First-principles data

gaseous VOCl3⁻, doublet, anion of: trichlorooxovanadium | ωB97X-D3(BJ) | V Hirshfeld charge 0.31 e | O Hirshfeld charge -0.34 e | Hirshfeld charge on each Cl atom -0.33 e | Hirshfeld atomic spin population of vanadium 0.96 | Hirshfeld atomic spin population of oxygen -0.08 | integrated spin density on each Cl atom (Hirshfeld partitioning) 0.05
gaseous VOCl⁺, doublet, cation of: chlorooxovanadium | ωB97X-D3(BJ) | V Hirshfeld charge 1.11 e | O Hirshfeld charge -0.13 e | Cl Hirshfeld charge 0.02 e | Hirshfeld atomic spin population of vanadium 1.06 | Hirshfeld atomic spin population of oxygen -0.12 | Hirshfeld atomic spin population of chlorine 0.06
gaseous VCp, name: (cyclopentadienyl)vanadium | ωB97X-D3(BJ) | V Hirshfeld charge 0.08 e | total Hirshfeld charge of the cyclopentadienyl group -0.09 e | Hirshfeld atomic spin population of vanadium 3.77 | Hirshfeld α − β electron population of the cyclopentadienyl ligand 0.24
gaseous VS2⁻, triplet, anion of: vanadium disulfide | ωB97X-D3(BJ) | V Hirshfeld charge 0.14 e | Hirshfeld charge on each S atom -0.57 e | Hirshfeld atomic spin population of vanadium 2.23 | integrated spin density on each S atom (Hirshfeld partitioning) -0.11